First-principles data

According to optB86b-vdW on r2SCAN geometries, the point defect Ga_{W} in WSi₂ [I4/mmm, no. 139] (Δμ_i ≤ 0 and vacancy E_f ≥ 0 as the only bounds on the rich limits, no limits from other compounds) (remark: not checked against measurements; may not be converged with the cell's size) has a defect formation energy of dissolved Ga, W-rich chemical potentials, bulk Ga reference of 4.23 eV and a defect formation energy of dissolved Ga, Si-rich chemical potentials, bulk Ga reference of 3.30 eV.
According to harmonic transition-state theory on r2SCAN+rVV10//rev-vdW-DF2, elimination of the cyclopentadienyl ligand from surface-bound Al(CH₃CH(CH₂)CH₃)2(cyclopentadienyl), leaving Al(CH₃CH(CH₂)CH₃)2* and cyclopentadienyl* on the Al-terminated (101̄1) face of Ni₂Al₃ (remark: the same calculation in rev-vdW-DF2 missed its lab check on barriers; an adsorbate's ring lies on the surface, and has nearly left its metal) has a log10 k_f(200 °C) in s⁻¹ of 8.8, a log10 k_f(300 °C) in s⁻¹ of 9.5 and a log10 k_f(400 °C) in s⁻¹ of 10.0.
At the r2SCAN molecular dynamics level, the recoil ejection of Zr from the surface of (1̄11) facet of monoclinic ZrO₂, bare before replacement of O by 2 Cl at 3.0 nm⁻² (kick along the outward normal to the Zr atom, which has 4 Zr-O and 2 Zr-Cl bonds to the surface and lies 2.35 Å below the highest atom, 1.33 nm² cell at 0 K, one trajectory after a recoil of 20.5 eV, the departing fragment being the kicked atoms with any ligands that hung on them, less any that have broken away) (remark: may be off, as the trajectory didn't conserve energy well) shows a spin moment integrated in the departing fragment's atomic spheres at 112.32 fs of 0.00 μB, a spin moment integrated in the departing fragment's atomic spheres at 172.08 fs of 0.00 μB, a spin moment integrated in the departing fragment's atomic spheres at 208.84 fs of 0.00 μB, a spin moment integrated in the departing fragment's atomic spheres at 244.15 fs of 0.00 μB and a spin moment integrated in the departing fragment's atomic spheres at 285.1 fs of 0.00 μB.
According to PBEsol, a freestanding (110) thin film (t = 1.84 nm) of Co [Fm3̄m, no. 225] (15-monolayer film, J ∥ [001], 300 K) (remark: not checked against measurements; a lower magnetic state may have been missed) has a ballistic conductance per unit width of 33.3 G₀/nm, a G_ballistic/A of 1.40 ×10¹⁵ S/m², a Sharvin conductance per unit area relative to the bulk value of 0.806, a relative conductivity σ/σ_bulk (constant-τ approximation, same τ for both) of 0.732 and a percentage of ballistic conductance carried by majority-spin electrons of 32 %.
At the PBE0-D3(BJ) on r2SCAN+rVV10 geometries level, the reaction Ti-O + CH3OH → Ti-OCH3 + H-O of one molecule with one Ti-O bond in TiO₂ in the amorphous state (bond selected as typical, Ti–O distance 1.95 Å, first shell of 6 O for the attacked Ti and 3 Ti for the leaving O, Ti–O–Ti angles involving the bond 107°, 135°) (remark: barely checked against measurements; a learned potential made the glass; other bonds change too; probably about 0.2 eV too low, to judge by coupled cluster on molecules; the search is unsure in glasses with a metal; includes the molecule's move from another atom, where it may react more easily; the attacked bond doesn't fully break; a higher saddle may lie on the way) shows an activation energy relative to the molecule's lowest-energy state next to the bond of 1.09 eV.
At the LAK on r2SCAN geometries level, an O atom (bonded to 2 In and 2 Ga; 2.64 Å from the defect) at an O vacancy holding two H (charge +2; as one H on metal and a hydroxyl; the missing O was bonded to 2 In and 2 Ga; nearest metals Ga at 1.9 Å, Ga at 2.4 Å, In at 2.5 Å, In at 3.0 Å and In at 3.4 Å) in non-crystalline In–Ga–Zn oxide with [In]:[Ga]:[Zn] = 2:3:1 (remark: such values missed their lab check; a learned potential made the glass) shows a ¹⁷O quadrupolar coupling constant C_Q of -2.76 MHz.
At the r2SCAN+rVV10 level, t-ZrO₂:Sc (P42/nmc) with 12.5% Sc on the cation sublattice and 3.12% charge-compensating V_O on the O sublattice (in-plane lattice fixed to the polar phase's (001) plane at +2% biaxial strain, most stable orientation of this phase, one Zr₂₈Sc₄O₆₂ special quasirandom structure) (remark: the tetragonal cell is distorted, and is tetragonal only on average) shows an ECN(Sc) of 6.0, an average length of bonds to Sc of 2.121 Å, an ECN(Zr) of 6.4, an average length of bonds to Zr of 2.132 Å, an ECN(O) of 3.3 and an average length of bonds to O of 2.134 Å.
According to HSE06 ΔSCF on r2SCAN geometries, a Ga atom (neighbours O at 1.83, 1.84, 1.86 and 1.87 Å; nearest metal Ga at 2.88 Å; 2.1 Å from the defect) at an O vacancy (charge +2; the missing O was bonded to 4 Ga; nearest metals Ga at 2.0 Å, Ga at 2.1 Å, Ga at 2.3 Å, Ga at 2.4 Å and Ga at 3.6 Å) in a-GaZnO (Ga:Zn = 5:1) (remark: not checked against measurements; a learned potential made the glass; without the cell's charged background, about 0.2 eV higher per unit of positive charge) has a XPS chemical shift ΔE_b of the Ga 2p level relative to its mean in the defect-free film of 0.62 eV.
According to HSE06 ΔSCF on r2SCAN geometries, an O atom (neighbours In at 2.09 Å (which has 4 O), In at 2.11 Å (6 O), In at 2.29 Å (5 O), In at 2.49 Å (7 O); 2.86 Å from the defect) at an O vacancy holding two H (charge 0; as two H on metals; the missing O was bonded to 2 In and 2 Ga; nearest metals In at 1.9 Å, Ga at 2.1 Å, In at 2.1 Å, Ga at 2.9 Å and Ga at 3.4 Å) in a-InGaO (In:Ga = 2:1) (remark: not checked against measurements; a learned potential made the glass; includes a lasting rearrangement of the glass) has a XPS chemical shift ΔE_b of the O 1s level relative to its mean in the defect-free film of -0.86 eV.
At the r2SCAN+rVV10 level, one Ar atom in silicon-rich amorphous SiN:H containing 13 at.% hydrogen (modeled as Si₅₂N₅₆H₁₆) (remark: not checked against measurements; the glass is a bond-switching model) shows a solution energy E_sol at the lowest-energy site (gas-phase reference, negative = bound, median over 5 simulation cells) of -0.03 eV and a ZPE-corrected solution energy at the most stable site (relative to the free gas, negative if bound, median of 5 cells) of -0.01 eV.
According to ωB97M-V/SMD//B3LYP-D4 with no outer waters, aqueous-phase [Sr(C₂HO₄)(H₂O)₆]+ (dodecahedral, singlet, ligand bound by 2 carboxyl O, protonated at carboxyl O; ligand, in any protonation state: oxalate) has a HOMO energy level (E_HOMO) of -10.245 eV, an orbital energy of the possibly diffuse LUMO of 0.334 eV, a ΔG_solv (implicit solvent) of -394.4 kJ/mol and a μ (center-of-mass origin) of 20.71 D.
According to optB88-vdW//rev-vdW-DF2, the reaction ScCp2Cl(g) + 5/2 Si2Cl6(g) → ScSi(s) + 4 SiCl4(g) + 5 C2H2(g) (remark: this method missed its lab check, putting depositions too far uphill) has an electronic energy of reaction of 12.10 eV, a Gibbs free energy change at 200 °C for gaseous reactants and products each at 1 bar of 7.57 eV, a Gibbs free energy change at 300 °C for gaseous reactants and products each at 1 bar of 6.75 eV and a Gibbs free energy change at 400 °C for gaseous reactants and products each at 1 bar of 5.92 eV.
At the r2SCAN+rVV10 level, an isolated Co adatom on Mo(110) with 25% Sb in the top layer (remark: not checked against measurements; the adatom is metastable, as it's lower once it enters or rearranges the surface; functionals disagree on its spin; the added element's arrangement is assumed) shows a minimum activation energy for surface diffusion by hopping of 0.825 eV.
According to HSE06, the point defect Mnᵢ in ordered AlSb₀.₇₅As₀.₂₅ [P4̄3m, no. 215] (ordered alloy) (remark: a lower state may be missing; a less sure level; this method missed its lab check on levels) has a ZPL for capture of a valence-band hole (initial charge state +1) of 0.94 eV, a relaxation energy E_rel (hole capture, initial charge +1) of 0.13 eV, an average phonon energy ⟨ħω⟩ for hole trapping at a defect of charge +1 of 34 meV, a HR factor S, lower limit (h⁺ capture, charge state +1) of 3.8, a classical hole capture barrier (q = +1) of 1.24 eV and a peak emission energy E_em for hole capture at charge +1 (if radiative) of 0.81 eV.
According to r2SCAN+rVV10, HfO₂ (polar orthorhombic, No. 29) doped with Sc on 6.25% of cation sites and H on 3.12% of anion sites (σ = 0, Hf₃₀Sc₂O₆₂H₂ SQS (one configuration), monodomain, direction 1 = longest axis, direction 3 = +P defined from the fluorite structure) (remark: not checked against measurements) has a piezoelectric strain coefficient d33 of -1.8 pm/V, a piezoelectric strain coefficient d31 of -2.4 pm/V, a piezoelectric strain coefficient d32 of -2.0 pm/V, a piezoelectric strain coefficient d15 of -2.4 pm/V, a piezoelectric strain coefficient d24 of 5.9 pm/V and a d33,f piezo coefficient of a clamped thin film (c-axis direction) of -3.11 pm/V.
According to r2SCAN-D4//ωB97X-D3(BJ), the reactant complex of the gas-phase abstraction Ir(EtCp)(CO)2 + NH2 → Ir(cyclo[C(CH2CH2)CHCHCHCH])(CO)2 + NH3 (spin multiplicity 2) (remark: not checked against measurements) has an enthalpy minus the summed enthalpies of the isolated reactants, all at 298 K of -15.4 kJ/mol.